Computed values

Calculations on an O atom (neighbours Ga at 1.82 Å (which has 4 O), Zn at 1.97 Å (3 O), In at 2.09 Å (5 O); 2.41 Å from the defect) at an O vacancy (charge 0; the missing O was bonded to 1 In, 1 Ga and 1 Zn; nearest metals Zn at 1.7 Å, Ga at 1.7 Å, In at 2.5 Å, Ga at 2.6 Å and In at 2.9 Å) in amorphous InGaZnO4 (1 eV broadening, energy scale calibrated to ZnO's measured peak) with r2SCAN with half a core hole (remark: such values missed their lab check; a learned potential made the glass; includes a lasting rearrangement of the glass) yield an onset energy of the oxygen K-edge NEXAFS spectrum at the 0.25 Mb level of 531.81 eV, a centre of gravity of the oxygen K-edge X-ray absorption spectrum over 528–548 eV of 538.72 eV, a location of the 1st of 2 maxima in the O K-edge absorption cross-section of 535.7 eV and an O K-edge absorption peak energy (2nd of 2 peaks) of 545.6 eV.